InMo3F12(10-14) surface (R-3) by r2SCAN → surface energy 0.8 J/m2